| Formula | Space group | Case | Theory | r2SCAN molecular adsorption energy of H2 [eV] |
|---|---|---|---|---|
| NbMnFe2Sn8 | P422 | (110)-oriented surface | r²SCAN | -0.31 |